Simulation summary

- Ir2Nb2Sr (I4/mmm, tetragonal): r²SCAN principal component of the electric field gradient at the iridium site -28.7 ×10²¹ V/m², EFG asymmetry parameter η at the Ir site 0.00, modulus of the iridium nuclear quadrupole coupling e²Qq/h 567 MHz, highest ν_NQR(Ir) 283 MHz
- CaIr4B4 (P42/nmc): r²SCAN principal component of the electric field gradient at the iridium site 10.5 ×10²¹ V/m², EFG asymmetry parameter η at the Ir site 0.75
- AlAuBa (P4/nmm, tetragonal): r²SCAN principal component of the electric field gradient at the gold site 6.02 ×10²¹ V/m², EFG asymmetry parameter η at the Au site 0.00
- Ag2AuZn3 (Fmmm): r²SCAN principal component of the electric field gradient at the gold site 8.55 ×10²¹ V/m², EFG asymmetry parameter η at the Au site 0.36, modulus of the gold nuclear quadrupole coupling e²Qq/h 113 MHz, highest ν_NQR(Au) 57.7 MHz
- InPtTe4 (C2/m, monoclinic): r²SCAN+rVV10 principal component of the electric field gradient at the platinum site 3.92 ×10²¹ V/m², EFG asymmetry parameter η at the Pt site 0.48
- Pt2Pd4Mg2B (I4/mmm, tetragonal): r²SCAN principal component of the electric field gradient at the palladium site -2.52 ×10²¹ V/m²
- PaY3Li4Se8 (R-3m, rhombohedral): r²SCAN principal component of the electric field gradient at the yttrium site -0.71 ×10²¹ V/m², EFG asymmetry parameter η at the Y site 0.76
- Au2SbTe2 (P-3m1): r²SCAN+rVV10 principal component of the electric field gradient at the gold site 6.06 ×10²¹ V/m², EFG asymmetry parameter η at the Au site 0.00, modulus of the gold nuclear quadrupole coupling e²Qq/h 80.2 MHz, highest ν_NQR(Au) 40.1 MHz